DFT results

We ran r2SCAN meta-GGA on the (10-12) surface of Cr3AlC2 [P63/mmc] and found that its surface energy per unit area is 1.85 J/m2.
We ran r²SCAN+rVV10 on tetragonal tricalcium aluminate (Ca₃Al₂O₆) [I4/mmm, no. 139] and found that its elongation of the Wulff shape is 1, its flatness of the Wulff construction is 1.01, its percentage of total facet area from the dominant form in the equilibrium morphology is 47 %, its surface energy weighted by Wulff facet area fractions is 1.27 J/m2, its ΔEf (5 nm particle) is -3.190 eV/atom and its sphericity of the equilibrium crystal shape is 0.906.
We ran r²SCAN+D4 on orthorhombic SbAsSe₃ [Pnma, no. 62] and found that its density is 5.37 g/cm^3 and its E_compound − E_competing phases is 21 meV per atom.
When CsMgAlF6 [Imma] is calculated with HSE06 hybrid DFT, the calculated band gap is 9.44 eV.